DFT results

LaMnO3 in R-3c was studied in r²SCAN, where its maximum spin magnetic moment on a single atom equals 3.556 Bohr magnetons. When LaMnO3 (perovskite, Pnma) is measured, the ordered moment is 3.9 μB (for Mn).
rhombohedral KGdS2(11-20) in R-3m (film thickness 8.1 Å) was studied in r²SCAN, where its maximum spin magnetic moment on a single atom equals 6.785 Bohr magnetons.
A sheet of Mn2CoO6 in C2/m (1 layer) was studied in HSEsol (remark: not the ground state), where its maximum spin magnetic moment on a single atom equals 2.804 Bohr magnetons.
trigonal CsKRhF6 in P3m1 was studied in HSE, where its maximum spin magnetic moment on a single atom equals 0.805 Bohr magnetons.
Within HSE, Ag2CoAlS4 in C2 is found to have a maximum spin magnetic moment on a single atom of 2.400 Bohr magnetons.
O_F (site 3 of 3) in monoclinic Ge2SnF8 in C2/m (1 out of 24) was studied in r2SCAN+rVV10 (remark: doubtful: differences from other cells or methods may come from unequal k-meshes, smearings or other settings), where its maximum spin magnetic moment on a single atom equals 0.182 Bohr magnetons.
Within LDA, trigonal PbMn2Cl6(11-20) in P-31m (film thickness 9.7 Å) is found to have a maximum spin magnetic moment on a single atom of 4.777 Bohr magnetons.
A sheet of monoclinic TiMn2S6 in C2/m (N = 2 layers) was studied in r²SCAN, where its maximum spin magnetic moment on a single atom equals 3.065 Bohr magnetons.
Within GGA-PBEsol, monoclinic manganese tungstate in P2/c is found to have a maximum spin magnetic moment on a single atom of 4.308 Bohr magnetons. When it is measured, the ordered moment is 4.42 μB (for Mn).
Within r2SCAN+rVV10, monoclinic NaCoNi2O6(010) in C2/m (film thickness 12.5 Å) is found to have a maximum spin magnetic moment on a single atom of 0.814 Bohr magnetons.
Within HISS, perovskite NaCoF3 (remark: not the ground state) is found to have a maximum spin magnetic moment on a single atom of 2.757 Bohr magnetons. Experimentally, it has an ordered moment of 3.4 μB (for Co, 4.2 K).
monoclinic Co2Ge3O8(100) in C2/m (film thickness 9.5 Å) was studied in GGA-PBEsol, where its maximum spin magnetic moment on a single atom equals 2.503 Bohr magnetons.